According to r2SCAN on an unrelaxed geometry taken from a crystal, gaseous Fe(C8H7F3NOS)2 (C8H7F3NOS has SMILES Cc1nc(C=C([O-])C(F)(F)F)sc1C) (from the crystal with space group C2/c, 4 formula units per primitive cell) has an E[S = 1] − E[S = 2] of 96 kJ/mol and an E[S = 0] − E[S = 2] of 191 kJ/mol.